DFT results

[DFT-r2SCAN] MgAgGa (space group Immm, orthorhombic): net magnetic moment μ = 0.0 μB per atom
[r2SCAN+U] Y2W2O7 (space group C2/m, monoclinic): G-modulus = 96 GPa, elastic modulus = 246 GPa
[Boltzmann equation in r2SCAN, with Sn's mass set to 28.1] ZnSnAsP (space group I212121, orthorhombic), temperature: 300, mass of: Sn, mass: 28.1: wave-like tunneling fraction of the lattice thermal conductivity at 300 K from the Boltzmann transport equation in r2SCAN with the mass of one element altered = 0.50 %, four-phonon contribution to the total scattering rate of heat-carrying phonons at 300 K with one element's mass modified (BTE, r2SCAN) = 8.1 %, mean free path above which phonons carry half of the heat at 300 K (Boltzmann transport equation, r²SCAN, altered mass for one element) = 261.7 nm, κL along a at 300 K (BTE, r2SCAN, one element's mass modified) = 16.01 W/(m·K), κl,b (300 K, BTE, r2SCAN, mass substitution on one element) = 16.47 W/(m·K), κL along c at 300 K (r2SCAN BTE, mass of one atomic species changed) = 14.79 W/(m·K)
[MPB, on r2SCAN with the gap of HSE06] Ge4Te3S (space group R3m, rhombohedral): minimum waveguide pitch (two guides, λ = 1310 nm) = 433 nm